Computed values

## MgMoRh6 (space group P4/mmm)
r²SCAN results
abs. cross section per particle volume (small sphere in water, 400–700 nm): 6.9 μm²/μm³
abs. cross section per particle volume (small sphere in water, 700–1350 nm): 2.5 μm²/μm³

## Mg2Pd3Hg (space group Cmmm)
r²SCAN results
abs. cross section per particle volume (small sphere in water, 400–700 nm): 28 μm²/μm³
abs. cross section per particle volume (small sphere in water, 700–1350 nm): 4.0 μm²/μm³